YKSiS4 (space group P21)
functional: DD-RSH-CAM with spin-orbit coupling
computed band gap: 4.8 eV

calcite-type CdCO3
functional: HSE06
computed band gap: 4.8 eV

Mg3Ta6O11 (space group P-3m1)
functional: HSE06
computed band gap: 1.4 eV

potassium manganese titanium selenide (K2MnTiSe4) (space group I-4)
functional: r2SCAN
computed band gap: 1.5 eV

potassium silver arsenide (KAg2As) (space group I41/amd)
functional: HSEsol
computed band gap: 0.8 eV

hafnium titanium nitride (Hf2TiN4) (space group Imma)
functional: r2SCAN
computed band gap: 0.8 eV

lanthanum cobalt silicide (La2Co13Si4) (space group C2/m)
functional: PBE
computed band gap: 0.0 eV

bismuth oxide (Bi2O3) (space group Pnma)
functional: HSE06
computed band gap: 3.1 eV
measured: Bi2O3 (phase not stated): band gap 2.8 eV (n-type electrode)